compound; symmetry; case; method; remark; result; measured
LaCu2Si2; I4/mmm, #139; -; PBEsol; -; "unit-cell parameter a 4.1073 Å; length of lattice vector c 9.8252 Å"; a = 4.152, c = 9.932 Å (ThCr2Si2 type, powder, 300 K, X-ray diffraction)
magnesium monoxide; -; Ni substitutional on Mg (NiMg), in its lowest form at each charge; HSE06; "the supercell may bias an open shell's anisotropy; not checked against measurements"; "lowest principal value of the defect elastic dipole, q = +1, Fermi energy at the valence-band maximum (expansion positive) -3.4 eV; intermediate principal component of the defect elastic dipole in charge state +1, Fermi energy at the valence-band maximum, positive for a defect that expands the host -3.4 eV; P_1 in the +1 charge state for E_F = E_v (elastic dipole principal values ordered P_1 ≥ P_2 ≥ P_3, positive for dilatation of the crystal) 0.6 eV"; -
a-SiO2 with a free-OH surface coverage of 1.4 groups/nm²; -; "etch step (*O)SiF3 + HF(g) + HF(g) → *OH + HF(g) + SiF4(g) (HF breaking the last Si-O back bond, with a second HF as the proton's relay; once the site has reacted with 2 HF), at the Si that starts bonded to F at 1.56, F at 1.57, F at 1.58 and O at 1.59 Å, whose 1.59 Å bond breaks, 1.45 nm² cell"; transition-state theory on RPBE//r2SCAN+rVV10; "r2SCAN+rVV10 missed its lab check on barriers; a higher saddle may lie on the way; one patch of a glass that a learned potential made; one site of one small amorphous model; the surface is metastable, as it has a lower form"; "base-10 logarithm of the first-order rate constant in s⁻¹ for reaction of the adsorbed reactant at 25 °C -10.7; base-10 logarithm of the first-order rate constant in s⁻¹ for reaction of the adsorbed reactant at 250 °C -1.2; base-10 logarithm of the first-order rate constant in s⁻¹ for reaction of the adsorbed reactant at 600 °C 3.8"; -
dipolar dissociation (DD) channel e⁻ + Y(NCO)3 → [NCO]⁻ + [Y(NCO)2]⁺ + e⁻ (gas phase); -; -; B2GP-PLYP-D3(BJ)//ωB97X-D3(BJ); not checked against measurements; 0 K thermochemical threshold energy 8.20 eV; -
β-Ga2O3; C2/m; P on O's site, on the O site with 3 Ga neighbours at a mean 1.91 Å, net spin 1 μB at charge +2 and 0 μB at charge +1, in a metastable form at charge +1; HSE06 + one-dimensional multiphonon theory; "one charge is never the lowest (negative U); the host also self-traps holes; the repulsion is overstated; such values missed their lab check badly, and real capture can be far faster"; "hole capture cross-section σ_p at 300 K via direct multiphonon emission, defect charge q = +1 before capture 7.8e-23 cm²; hole capture cross-section σ_p at 450 K via direct multiphonon emission, defect charge q = +1 before capture 1.2e-21 cm²; direct multiphonon rate coefficient for hole capture at T = 300 K into the defect with initial charge q = +1 4.7e-16 cm³/s; activation energy of the hole capture cross section near 300 K for charge state +1 0.18 eV"; -
the gas-phase dissociation AlMe2(OCH2CF3) → AlMe(OCH2CF3) + CH3; -; -; CCSD(T)//ωB97X-D3(BJ); not checked against measurements; BDE(0 K) 3.57 eV; -
cubic Y2O3; Ia-3; F on O's site next to Zr on Y's site, charge -1, spin 1/2, on the Y site with 6 O at a mean 2.28 Å, about C1 symmetry, nucleus: Zr with 5 O at 2.07 to 2.44 Å, part of the defect, 3.94 Å from the atom with the most spin; HSE06; -; "spin density integrated over the atom's Voronoi cell 0.004 electrons; N_d↑ − N_d↓ in the atom's PAW sphere 0.003 electrons"; -
the gas-phase dissociative ionization e⁻ + Co(MeCp)H → CoH⁺ + MeCp + 2 e⁻; -; -; CCSD(T)//ωB97X-D3(BJ); not checked against measurements; 0 K thermochemical threshold energy 11.52 eV; -